First-principles data

When the gas-phase reaction Zr(OH)2 → Zr(OH) + OH is calculated with ωB97M-V//PBE0-D3(BJ) (remark: not checked against measurements; spin-contaminated; a ground state's spin is unsure), the BDE at 298 K is 529.1 kJ mol⁻¹, the ΔG_rxn at 298 K and 1 bar is 488 kJ mol⁻¹, the ΔG_rxn at 500 K and 1 bar is 459 kJ mol⁻¹ and the ΔG_rxn at 700 K and 1 bar is 430 kJ mol⁻¹.
We ran RPBE on rescaled r2SCAN geometries on a free-standing [100] NW (diameter 1.32 nm) of Ta (Im-3m, #229) (25-atom repeat unit) (remark: this method missed its lab check on elements' work functions) and found that its Φ is 4.06 eV.